* wurtzite AlN with Mg on 16.7% of the cation sites and Zr on 16.7% of the cation sites, (0001) film at +3% biaxial strain, one quasi-random Al32Mg8Zr8N48 cell: r2SCAN+rVV10 effective coordination number of N 3.8, mean bond length of N 1.967 Å